Simulation summary

Compound, Symmetry, Case, Method, "Nearest-neighbour distance dNN of Rh (neighbour: N), charge +2 [Å]", "off-center distance of the Rh dopant, charge state +2 [Å]", "Nearest-neighbour distance dNN of Rh (neighbour: N), charge +1 [Å]", "off-center distance of the Rh dopant, charge state +1 [Å]", "Nearest-neighbour distance dNN of Rh (neighbour: N), charge 0 [Å]", "off-center distance of the Rh dopant, charge state 0 [Å]"
wurtzite GaN, No. 186, rhodium-on-gallium substitution, HSE, 1.90, 0.06, 1.95, 0.09, 2.02, 0.03